crystal	symmetry	method	remark	result
Zn2Pt2Mn4C	P4/mmm	DFT (r2SCAN)	-	largest atomic moment 3.43 μB; magnetisation 0.00 T; size of the spin polarisation at Fermi level 0.00 %; lead of parallel spins over the best other order -25 meV per magnetic atom
Al3RuCr	P3m1	DFT (r2SCAN)	-	largest atomic moment 3.20 μB; magnetisation 0.00 T; size of the spin polarisation at Fermi level 0.00 %; lead of parallel spins over the best other order -70 meV per magnetic atom
copper stannate	Cc	r²SCAN+rVV10	-	largest atomic moment 0.65 μB; magnetisation 0.00 T; lead of parallel spins over the best other order -12 meV per magnetic atom
NbZnF6	P2_1	DFT (r2SCAN)	-	largest atomic moment 0.48 μB; magnetisation 0.00 T; lead of parallel spins over the best other order -11 meV per magnetic atom
Fe2CsP4	Fddd	DFT (r2SCAN)	-	largest atomic moment 2.42 μB; magnetisation 0.00 T; size of the spin polarisation at Fermi level 0.00 %; lead of parallel spins over the best other order -57 meV per magnetic atom
Cr2ScSi2	I4/mmm	DFT (r2SCAN)	-	largest atomic moment 2.65 μB; magnetisation 0.00 T; size of the spin polarisation at Fermi level 0.00 %; lead of parallel spins over the best other order -397 meV per magnetic atom
Hf2NiO5	P2_1/c	r²SCAN+U	-	largest atomic moment 1.66 μB; magnetisation 0.00 T; lead of parallel spins over the best other order -55 meV per magnetic atom
IrBiYO5	P2_1/c	r²SCAN+rVV10	-	largest atomic moment 0.41 μB; magnetisation 0.00 T; lead of parallel spins over the best other order -2 meV per magnetic atom
In2CuGeO6	P2_1/c	DFT (r2SCAN)	-	largest atomic moment 0.66 μB; magnetisation 0.00 T; lead of parallel spins over the best other order -7 meV per magnetic atom
mu-Fe7W6	-	r²SCAN+rVV10	-	largest atomic moment 2.60 μB; magnetisation 0.00 T; size of the spin polarisation at Fermi level 0.00 %; lead of parallel spins over the best other order -10.5 meV per magnetic atom
Pd2RhCo2Fe	Amm2	DFT (r2SCAN)	-	largest atomic moment 3.38 μB; magnetisation 1.33 T; size of the spin polarisation at Fermi level 60 %; lead of parallel spins over the best other order 76 meV per magnetic atom
Mn4Ir3Al4	P4/mmm	DFT (r2SCAN)	-	largest atomic moment 3.71 μB; magnetisation 0.06 T; size of the spin polarisation at Fermi level 20 %; lead of parallel spins over the best other order -175 meV per magnetic atom
Al5Cr3O12	P321	r²SCAN+U	-	largest atomic moment 2.43 μB; magnetisation 0.00 T; lead of parallel spins over the best other order -167.8 meV per magnetic atom
AuRuTa2	P4/nmm	DFT (r2SCAN)	the magnetic order is undecided	largest atomic moment 0.22 μB; magnetisation 0.03 T; size of the spin polarisation at Fermi level 32 %; lead of parallel spins over the best other order 0.0 meV per magnetic atom
AlMo2B3O9	P321	r²SCAN+U	-	largest atomic moment 1.80 μB; magnetisation 0.00 T; lead of parallel spins over the best other order -10 meV per magnetic atom
Fe8Mn3O16	Ama2	r²SCAN+U	-	largest atomic moment 3.96 μB; lead of parallel spins over the best other order -211 meV per magnetic atom
AlMnLu	Imma	DFT (r2SCAN)	-	largest atomic moment 3.66 μB; magnetisation 0.00 T; size of the spin polarisation at Fermi level 0.00 %; lead of parallel spins over the best other order -56.3 meV per magnetic atom
GeTaSe4	Pm	r²SCAN+rVV10	-	largest atomic moment 0.37 μB; magnetisation 0.00 T; size of the spin polarisation at Fermi level 0.00 %; lead of parallel spins over the best other order -35 meV per magnetic atom
Fe2FrCl7	Cm	r²SCAN+U	-	largest atomic moment 3.88 μB; magnetisation 0.00 T; lead of parallel spins over the best other order -24 meV per magnetic atom
Hf2Ca3Ge	P2_1/m	DFT (r2SCAN)	-	largest atomic moment 0.41 μB; magnetisation 0.02 T; size of the spin polarisation at Fermi level 7 %
Al8Ru4Fe3	R-3m	DFT (r2SCAN)	-	largest atomic moment 2.27 μB; magnetisation 0.07 T; size of the spin polarisation at Fermi level 9 %; lead of parallel spins over the best other order -25 meV per magnetic atom
Al3Ir4Fe	P4/mmm	DFT (r2SCAN)	-	largest atomic moment 3.40 μB; magnetisation 0.47 T; size of the spin polarisation at Fermi level 32 %; lead of parallel spins over the best other order 20 meV per magnetic atom
CoVWN4	P3m1	DFT (r2SCAN)	-	largest atomic moment 2.39 μB; magnetisation 0.01 T; size of the spin polarisation at Fermi level 8 %; lead of parallel spins over the best other order -42 meV per magnetic atom
Ti7LaO12	Cc	r²SCAN+U	-	largest atomic moment 0.69 μB; magnetisation 0.00 T